Simulation summary

When Na2Sn3O7 (sodium tin oxide) [Pnma, orthorhombic] is calculated with hybrid DFT (HSE06), the calculated band gap is 3.70 eV.